With r²SCAN, we obtain for Al2 As1 Ga1 In1 Sb3 (Cm) an E_f of -0.30 eV atom⁻¹.